Simulation summary

Within r²SCAN, Ca5Ir (Pnma) (r2SCAN structure, axes c < a < b) is found to have a Sharvin conductance per unit area through the (111) plane of 0.248 ×10¹⁵ S/m². Within r²SCAN, L12 MgAg3 (Pm-3m, No. 221) (r2SCAN structure) is found to have a Sharvin conductance per unit area through the (001) plane of 0.834 ×10¹⁵ S/m², a Sharvin conductance per unit area through the (110) plane of 0.899 ×10¹⁵ S/m² and a Sharvin conductance per unit area through the (111) plane of 0.880 ×10¹⁵ S/m². AgCd (Pm-3m, No. 221) was studied in RPBE (remark: not checked against measurements; the lattice has imaginary phonons at 295 K in one or more functionals), where its Sharvin conductance per unit area through the (001) plane equals 0.801 ×10¹⁵ S/m², its Sharvin conductance per unit area through the (110) plane equals 0.777 ×10¹⁵ S/m², its Sharvin conductance per unit area through the (111) plane equals 0.822 ×10¹⁵ S/m² and its ⟨G/A⟩ in the ballistic limit, averaged over all plane normals equals 0.796 ×10¹⁵ S/m². La3HfSb5 (P63/mcm) (r2SCAN structure) was studied in r²SCAN (remark: without dispersion, so weakly bound layers or chains may lie too far apart), where its Sharvin conductance per unit area through the (0001) plane equals 0.275 ×10¹⁵ S/m², its Sharvin conductance per unit area through the (10-10) plane equals 0.108 ×10¹⁵ S/m², its Sharvin conductance per unit area through the (11-20) plane equals 0.111 ×10¹⁵ S/m² and its Sharvin conductance per unit area through the (10-11) plane equals 0.242 ×10¹⁵ S/m². 2H Cu3Al martensite (r2SCAN structure, axes a < c < b) was studied in HSE, where its Sharvin conductance per unit area through the (001) plane equals 0.936 ×10¹⁵ S/m², its Sharvin conductance per unit area through the (100) plane equals 1.06 ×10¹⁵ S/m², its Sharvin conductance per unit area through the (010) plane equals 0.947 ×10¹⁵ S/m², its Sharvin conductance per unit area through the (110) plane equals 1.01 ×10¹⁵ S/m², its Sharvin conductance per unit area through the (101) plane equals 1.02 ×10¹⁵ S/m² and its Sharvin conductance per unit area through the (011) plane equals 0.963 ×10¹⁵ S/m². Within GGA-PBEsol, Hf5Si3 (P63/mcm) (r2SCAN structure) is found to have a Sharvin conductance per unit area through the (0001) plane of 0.377 ×10¹⁵ S/m², a Sharvin conductance per unit area through the (10-10) plane of 0.267 ×10¹⁵ S/m², a Sharvin conductance per unit area through the (11-20) plane of 0.266 ×10¹⁵ S/m² and a Sharvin conductance per unit area through the (10-11) plane of 0.360 ×10¹⁵ S/m². C15b AuBe5 (r2SCAN structure) was studied in r²SCAN, where its Sharvin conductance per unit area through the (001) plane equals 0.573 ×10¹⁵ S/m², its Sharvin conductance per unit area through the (110) plane equals 0.561 ×10¹⁵ S/m² and its Sharvin conductance per unit area through the (111) plane equals 0.558 ×10¹⁵ S/m². Within HSE, S-phase Al2CuMg (r2SCAN structure, axes a < c < b) is found to have a Sharvin conductance per unit area through the (001) plane of 0.660 ×10¹⁵ S/m², a Sharvin conductance per unit area through the (100) plane of 0.623 ×10¹⁵ S/m², a Sharvin conductance per unit area through the (010) plane of 0.492 ×10¹⁵ S/m², a Sharvin conductance per unit area through the (110) plane of 0.620 ×10¹⁵ S/m², a Sharvin conductance per unit area through the (101) plane of 0.668 ×10¹⁵ S/m² and a Sharvin conductance per unit area through the (011) plane of 0.635 ×10¹⁵ S/m². Within HSE, La5Ni2Al3 (Cmcm) (r2SCAN structure, axes b < c < a) is found to have a Sharvin conductance per unit area through the (111) plane of 0.251 ×10¹⁵ S/m². Y2Ni12P7 (P-6, No. 174) (r2SCAN structure) was studied in HSE, where its Sharvin conductance per unit area through the (0001) plane equals 0.439 ×10¹⁵ S/m², its Sharvin conductance per unit area through the (10-10) plane equals 0.180 ×10¹⁵ S/m², its Sharvin conductance per unit area through the (11-20) plane equals 0.181 ×10¹⁵ S/m² and its Sharvin conductance per unit area through the (10-11) plane equals 0.412 ×10¹⁵ S/m². B2 HfRu (Pm-3m, No. 221) (r2SCAN structure) was studied in HSE, where its Sharvin conductance per unit area through the (001) plane equals 0.280 ×10¹⁵ S/m², its Sharvin conductance per unit area through the (110) plane equals 0.277 ×10¹⁵ S/m² and its Sharvin conductance per unit area through the (111) plane equals 0.276 ×10¹⁵ S/m². BaAl2Si2 (Cmcm, No. 63) (r2SCAN structure, axes a < c < b) was studied in r²SCAN, where its Sharvin conductance per unit area through the (111) plane equals 0.146 ×10¹⁵ S/m².